Simulation summary

* wurtzite BeO (P63mc), Li on Be's site, charge -1: r2SCAN (remark: such values missed their lab check, which had only other elements; functionals differ on Be's initial-state shifts) initial-state Be 1s binding-energy shift from the perfect crystal (mean over 10 atoms 2.7 Å from the defect's centre) -0.81 eV